When Co on Ge's site in α-quartz GeO2 (space group P3121) is calculated with r2SCAN with HSE06 band edges (remark: such peaks were too low in GaN; this method missed its lab check on levels), the E$_{em}$ (radiative h⁺ capture, initial charge -1) is 2.61 eV.

We ran PBE0-D3(BJ) on r2SCAN+rVV10 geometries on the reaction Al-N + HCl → Al-Cl + H-N of one molecule with one Al-N bond in amorphous Al3O3N (at one 1.97 Å bond picked for a low transition state and for a low product, with the attacked Al bonded to 2 O and 2 N, and the leaving N to 4 Al at angles of 106°, 113° and 117° to the bond) (remark: a learned potential made the glass; the molecule falls apart with no barrier) and found that its calculated band gap E$_{g}$ of the simulation cell (Γ point, product) is 5.64 eV.

When a shorted capacitor of polar (Pca21) Hf0.5Zr0.5O2 (001) between RuAl(110) electrodes (8 cation planes thick, ordered alloy, CsCl-type RuAl strained to fit the film, abrupt single-domain model, polarization counted from cubic fluorite, with 1 O added for each outermost cation at its top interface, polarized toward the top interface, planes counted from the interface that the polarization points away from) is calculated with r2SCAN+rVV10 (remark: not checked against measurements), the Bader charge averaged over the cations in cation plane 7 is 2.66 e and the Bader charge averaged over the cations in cation plane 8 is 2.61 e.

We ran rev-vdW-DF2 on the band of the rock of CH2 bonded to two C (mixed with the rock of CH2 bonded to C and N; the higher in wavenumber of 2 such; 2 modes per cell) at the reacting site after the step O-H* + SiMe3(NC4H8) → O-SiMe2(NC4H8)* + CH4 on amorphous SiO$_{2}$ with a surface OH density of 4.1 nm⁻² (1.5 nm² surface cell) (remark: not checked against measurements; one small patch, and a learned potential made the glass; the product may have lower forms) and found that its IR band intensity per simulation cell (electric field along the surface normal) is 5.6 km/mol.

When Cd on Si's site in diamond cubic Si (space group Fd-3m) (net spin 1 μB at charge -1 and 0 μB at charge -2) is calculated with r2SCAN, the configuration coordinate displacement ΔQ for the -1/-2 transition is 1.12 amu^½ Å and the largest atomic displacement between the -1 and -2 charge states is 0.06 Å.

We ran HSE06 on r2SCAN geometries on a Ga atom (bonded to 4 O at 1.86 to 1.90 Å) in amorphous oxide of Ga and Zn in the atomic ratio 1:1 (quenched structure 8, no defects) (remark: such values missed their lab check; a learned potential made the glass) and found that its C_Q (e²qQ/h) of ⁷¹Ga is 14.1 MHz.

When Sr on Sn's site in rutile SnO2 (space group P42/mnm) (with the pure elements as reservoirs) is calculated with HSE06 (remark: not checked against measurements), the E$_{form}$ at the VBM (q = 0) is 3.98 eV.

We ran a mean-field microkinetic model on rev-vdW-DF2 (worse than guessing on published processes) on thermal atomic layer deposition of ScSi on ScSi(010) (Sc/Si-terminated, axes c < a < b), doses ScCl$_{3}$, SiCl$_{4}$, H$_{2}$ in sequence (doses: 10 Pa for 2 s then 100 Pa for 10 s then 100 Pa for 10 s, with 5 s purges) (remark: this model missed its lab check; the model has no silicide that is richer in Si; some by-products' volatility is assumed; saturation is unsure, as dense layers rebuild the surface; no growth of ScSi; that may be false, as this functional puts deposition too far uphill) and found that its net GPC (Sc, 400 °C) is 0.00 atoms/nm² and its net GPC (Si, 400 °C) is 0.00 atoms/nm².

We ran r2SCAN on a CuInP2S6-type monolayer of CuBiP2S6 (in a form with no polar shift, on its own relaxed lattice) (remark: not checked against measurements) and found that its energy measured from the polar state is 296.65 meV per 10-atom cell.

We ran PBEsol on rescaled r2SCAN geometries on an unsupported (10$\bar{1}$0) film with a thickness of 1.84 nm, made of Al$_{3}$Cu$_{2}$ (space group #164) (16 atomic layers, Al-terminated on both sides, T = 300 K, transport along [0001]) (remark: not checked against measurements) and found that its width-normalized ballistic conductance at ΔE$_{F}$ = -0.2 eV is 9.24 G₀/nm, its width-normalized ballistic conductance at ΔE$_{F}$ = -0.1 eV is 9.44 G₀/nm, its width-normalized ballistic conductance at ΔE$_{F}$ = +0.1 eV is 8.63 G₀/nm and its width-normalized ballistic conductance at ΔE$_{F}$ = +0.2 eV is 8.08 G₀/nm.

We ran B3LYP-D4/C-PCM on the fourth intermediate in the aqueous cleavage of the Si-N bond of Si(NH2)2F-N(SiH3)2 (a cluster model of silicon nitride) by H2PO4⁻ (3 further explicit waters, etchant at 1 mol/L, associative path; at this point: adduct) and found that its Si–N distance to the leaving group is 1.982 Å.

We ran PBEsol on polar orthorhombic (Pca21) Hf0.5Zr0.5O2 with Al on 12.5% of the cation sites and Mo on 6.25% of the cation sites (stress-free, one quasi-random Hf13Zr13Al4Mo2O64 cell) (remark: not checked against measurements) and found that its mean optical dielectric constant is 5.37.

When the reaction SiHCl2* → SiCl2* + H* (decomposition of an adsorbed fragment; the group's H moves to a surface Ge atom that is two bonds from its site) at the two atoms of one dimer (Ge-SiHCl2 and Ge-H) on Ge-terminated Si(001)-(2×1), clean apart from the reaction site, with Ge as the top atomic layer (2.36 nm² supercell) is calculated with r2SCAN+rVV10 (remark: not checked against measurements; a bare dimer is flat rather than buckled in some state; the reference surface relaxed to a lower form), the Δ$_{r}$E is 0.78 eV and the reaction energy to the product at the most stable site found is -0.30 eV.

When the ionizing electron–MgCl(NiPr$_{2}$) collision in the gas phase that yields the MgCl cation, a neutral NiPr$_{2}$ fragment and 2 free electrons is calculated with r2SCAN-D4//ωB97X-D3(BJ) (remark: not checked against measurements), the thermochemical onset at 0 K is 10.60 eV.

When a pair made of C substituting for O and an O vacancy in ZrHfO$_{4}$ (space group #7) (polar orthorhombic phase, Hf and Zr in alternate (001) planes, charge -1, spin 1/2, on the O site with 1 Hf and 2 Zr at a mean 2.11 Å and the O site with 2 Hf and 2 Zr at a mean 2.19 Å, about C1 symmetry, nucleus: Hf with 6 O at 2.09 to 2.29 Å and 1 C at 2.15 Å, 6.35 Å from the atom with the most spin) is calculated with HSE06 (remark: this charge is never the stable one; the isotropic part lacks core polarization), the smallest-magnitude principal value of the ¹⁷⁷Hf hyperfine tensor is 38.7 MHz, the ¹⁷⁷Hf principal hyperfine coupling constant (middle by magnitude) is 39.8 MHz and the largest-magnitude principal value of the ¹⁷⁷Hf hyperfine tensor is 43.6 MHz.

When a Ga atom (bonded to 4 O; 3.68 Å from the defect) at an O vacancy (charge 0; the missing O was bonded to 1 In and 2 Ga; nearest metals Ga at 1.6 Å, In at 1.7 Å, Ga at 1.9 Å, Ga at 3.0 Å and Ga at 3.4 Å) in amorphous In-Ga oxide (In:Ga = 1:2) is calculated with r2SCAN (remark: such values missed their lab check; a learned potential made the glass), the C_Q (e²qQ/h) of ⁷¹Ga is 21.0 MHz and the η (EFG) is 0.64.

When an extra W atom in amorphous Si2N2O (charge +3, mean over cells' lowest sites) is calculated with r2SCAN (remark: this method missed its lab check; a learned potential made the glass; the guest binds to a flaw of the glass in some cells), the first-neighbour distance of the W atom is 1.83 Å.

We ran HSE06 on r2SCAN geometries on an O atom (bonded to 1 Ga and 3 Zn; 2.99 Å from the defect) at an O vacancy (charge +2; the missing O was bonded to 1 Ga and 3 Zn; nearest metals Zn at 2.2 Å, Zn at 2.4 Å, Zn at 2.8 Å, Ga at 2.9 Å and Ga at 3.1 Å) in amorphous oxide of Ga and Zn in the atomic ratio 1:5 (remark: such values missed their lab check; a learned potential made the glass; includes a lasting rearrangement of the glass) and found that its C_Q(¹⁷O) is 4.08 MHz.

When a Si atom (bonded to 2 N and 2 C) of intact adsorbed SiMe2(NMe2)2 on bare (001) surface of monoclinic HfO$_{2}$ (areal coverage of 0.95 per square nanometer) is calculated with r2SCAN ΔSCF on r2SCAN+rVV10 geometries (remark: its lab check passed, but had no case like this; the surface is metastable, as it has a lower form; a bond of the surface opens), the Si 2p3/2 core-level binding energy (CLBE, from the surface's pre-adsorption vacuum level, aligned to one measured peak) is 106.78 eV.

We ran PBE0-D3(BJ) on r2SCAN+rVV10 geometries on the reaction B-N + HCl → B-Cl + H-N of one molecule with one B-N bond in sp²-bonded a-BN (one bond chosen for a low-lying TS, d(B–N) = 1.44 Å, ∠B–N–B = 106° and 112° from this bond, 3 N on the attacked B, 3 B on the leaving N) (remark: the glass is a bond-switching model) and found that its calculated Γ-point band gap of the cell before the molecule is introduced is 4.03 eV, its calculated supercell band gap at Γ with the unreacted molecule nearby is 4.02 eV and its calculated band gap E$_{g}$ of the simulation cell (Γ point, product) is 4.03 eV.

We ran r2SCAN on Si-site W at the symmetric tilt grain boundary with (114) boundary plane and [1$\bar{1}$0] tilt axis in C11b MoSi$_{2}$ (Si substitutional site, 0.2 Å off the boundary plane, 1 solute/0.81 nm²) (remark: not checked against measurements) and found that its energy change on moving the solute from a substitutional site in bulk MoSi$_{2}$ to the segregation site is -2.86 eV.

When the elementary step Mo(PF$_{3}$)$_{2}$* + * → Mo(PF$_{3}$)* + PF$_{3}$* on Si-terminated Mo$_{5}$Si$_{3}$(110) is calculated with rev-vdW-DF2 (remark: this method missed its lab check; an earlier saddle may be higher), the activation barrier relative to the adsorbed reactant is 1.80 eV.

When one Ne atom in amorphous MgAl2O4 (at one cell's bottleneck, in a ring of 5 Al, 1 Mg and 6 O atoms, centred 1.8 Å from the nearest atom of the undisturbed glass, closest contact Ne to Mg 2.08 Å) is calculated with r2SCAN on r2SCAN+rVV10 geometries (remark: not checked against measurements; a learned potential made the glass), the permeation energy barrier ΔE$_{perm}$ (top of the easiest pathway through the glass, with the free gas as zero) is 2.21 eV and the activation energy for diffusion, from the most stable site to the top of the easiest path through the glass is 2.11 eV.

We ran HSE06 on r2SCAN geometries on an O atom (bonded to 2 In and 2 Zn at 1.97 to 2.25 Å) in amorphous oxide of In and Zn in the atomic ratio 1:2 (quenched structure 6, no defects) (remark: such values missed their lab check; a learned potential made the glass) and found that its C_Q(¹⁷O) is 5.82 MHz.

When H$_{3}$PO$_{4}$-assisted hydrolysis of the Si–N bond in the silicon nitride cluster model Si(NHSiH$_{3}$)$_{2}$(NH$_{2}$)-NH$_{2}$ in aqueous solution (3 additional explicit water molecules, 1 M etchant, associative mechanism) is calculated with ωB97M-V/SMD//B3LYP-D4 (remark: this method missed its lab check; another of the molecules may react from a side branch more easily; ωB97M-V's Si-N barriers are far below those from measured etch rates), the effective activation Gibbs energy at 25 °C (maximum rise above the lowest preceding minimum, reactants included) is 50.9 kJ mol⁻¹ and the log10(k$_{Eyring}$/s⁻¹) per bond at 25 °C with 1 mol/L etchant is 3.9.

We ran TASK on an O vacancy near the interface of amorphous La2O3 on amorphous SiO2 (4.0 Å into the amorphous La2O3 from interface 2, at a site bonded to 4 La) (remark: one site in one model; a metastable level in HSE06; the glass itself may hold the carrier; not converged with the cell's size; the same calculation in HSE06 missed its lab check) and found that its ε(+1/0) − E$_{VBM}$, a-La$_{2}$O$_{3}$ is 3.90 eV.

We ran r2SCAN+rVV10//rev-vdW-DF2 on atomic H adsorbed on Si-terminated MnP-type RhSi(011) (axes b < a < c) precovered with 12.6 H per nm² (supercell area of 1.58 nm²) (remark: the same calculation in rev-vdW-DF2 missed its lab check on clean surfaces) and found that its ΔE$_{f}$ (vs. H$_{2}$(g)) is 0.07 eV and its ΔΔE_ads vs. clean surface (positive = weaker binding) is 0.44 eV.

When a layer of atomic N on the Si-terminated NbSi2(10-12) surface (4.9 N atoms/nm²) is calculated with RPBE on rescaled rev-vdW-DF2 geometries (remark: the same calculation in rev-vdW-DF2 missed its lab check on pure metals), the average adsorption energy per N atom relative to NH$_{3}$(g) − 3/2 H$_{2}$(g), negative if exothermic is 0.20 eV.

When S on Pt's site at the top of the slip by 1/6[11-2] on (111) in Pt (space group Fm-3m) is calculated with RPBE on r2SCAN geometries (remark: not checked against measurements; a lower structure may be missing), the segregation energy at the site closest to the fault plane (negative = bound) is -0.262 eV.

We ran PBEsol on randomly distributed Al vacancies in AlCo (space group #221) (6% Al-site defects, equivalent to 2.8 in every 100 lattice sites, spins initialized ferromagnetically) and found that its r.m.s. atomic displacement √⟨u²⟩ relative to the lattice sites is 0.03 Å and its peak principal strain w.r.t. the perfect crystal of equal volume, any cell, error up to 2 percentage points is 0.1 %.

We ran rev-vdW-DF2 on r2SCAN+rVV10 geometries on the reaction Si-O + HBr → Si-Br + H-O of one molecule with one Si-O bond in amorphous SiO2 with one OH group to six Si (modelled as Si36O75H6) (at one 1.61 Å bond picked as typical, with the attacked Si bonded to 4 O, and the leaving O to 2 Si at an angle of 170° to the bond) (remark: barely checked against measurements; the glass is a bond-switching model; probably about 0.2 eV too low, to judge by coupled cluster on molecules; the attacked bond doesn't fully break; a higher saddle may lie on the way) and found that its transition-state energy relative to the gas-phase molecule and pristine glass is 1.74 eV and its E$_{TS}$ − E(lowest state of the molecule beside the bond) is 1.87 eV.

When interstitial Al at the Σ5 (210)[001] symmetric tilt grain boundary in rock-salt TiN (one solute atom per 0.80 nm²) is calculated with RPBE (remark: not checked against measurements), the most negative segregation energy from an interstitial site in bulk TiN (negative if segregation is favoured) is -6.70 eV.